DFT results

wurtzite AlN(10-10) (P6_3mc), 10.8 Å film | PBE | ionization potential (IP) 5.63 eV; vs lab value: AlN (P63mc): ionisation energy = 9.5 eV (air-exposed epitaxial film, unchanged after sputter and anneal, synchrotron ARUPS)
CuPt-ordered Ga0.5Al0.5As(11-20), 16.1 Å film | PBE | ionization potential (IP) 5.10 eV
ScInN2 (I41/amd), (001) surface, 6.8 Å film | PBEsol | ionization potential (IP) 3.91 eV
Hf4PtS8Se2 (Cm), 2D slab, 2 layers | r²SCAN+D3(BJ)-ATM (remark: doubtful) | ionization potential (IP) 6.13 eV
ZnCd2Hg3S3Te3(010) (Cm), 19.5 Å film | r²SCAN+rVV10 | ionization potential (IP) 5.45 eV
scandium indium gallium oxide (ScInGa2O6) (P-3m1), (10-10) facet, 11.5 Å film | PBEsol | ionization potential (IP) 6.43 eV
cubic BN(110), 6.4 Å film | PBEsol | ionization potential (IP) 6.57 eV
skippenite (Bi2Se2Te) (R-3m), 2D slab, 1 layer | LDA | ionization potential (IP) 5.94 eV
ordered PbS0.5Se0.5(100) (Pmn2_1), 8.6 Å film | PBE | ionization potential (IP) 4.48 eV
rock-salt SrO (Fm-3m), (110) surface, 9.0 Å film | LDA | ionization potential (IP) 3.35 eV
1T-SnSSe, 2D slab, 4 layers | r²SCAN+D3(BJ) (remark: doubtful) | ionization potential (IP) 6.67 eV
Ge2Sb2S5 (P-3m1), 2D slab, 2 layers | HSE06@PBE | ionization potential (IP) 5.54 eV
Mo2S3Se (C2/m), sheet, 1 layer | rev-vdW-DF2 (remark: doubtful) | ionization potential (IP) 5.76 eV
InGaN2 (P3m1), (11-20) surface, 10.1 Å film | HSE06@PBE | ionization potential (IP) 6.08 eV
tetragonal CaC2(110), 10.8 Å film | PBEsol+D3 | ionization potential (IP) 4.96 eV
ordered Sn0.5Ge0.5Se2, 2D slab | HSE06@PBE | ionization potential (IP) 6.26 eV